Crystal & System & Theory & Remark & top harmonic frequency among the H vibrations [1/cm] & Bader net charge on hydrogen [e] \\
\hline
interstitial H in amorphous In-Ti-O with an In/Ti atomic ratio of 5/1 & charge -1, with H bonded to In at 1.86 Å, In at 2.11 Å, and 2.55 Å from the nearest O & DFT-r2SCAN & a learned potential made the glass; this method's wavenumbers just missed their lab check & 1375 & -0.46 \\
H_O (one H on an O site) in amorphous In-W-Zn oxide with In:W:Zn = 3:1:2 & charge +1, with H bonded to Zn at 1.64 Å, In at 2.06 Å, and 2.80 Å from the nearest O & DFT-r2SCAN & a learned potential made the glass; this method's wavenumbers just missed their lab check & 1502 & -0.44 \\
interstitial H in amorphous In-W oxide (In:W = 14:1) & charge -1, with H bonded to In at 1.76 Å, In at 1.99 Å, and 2.59 Å from the nearest O & DFT-r2SCAN & a learned potential made the glass; this method's wavenumbers just missed their lab check & 1740 & -0.41 \\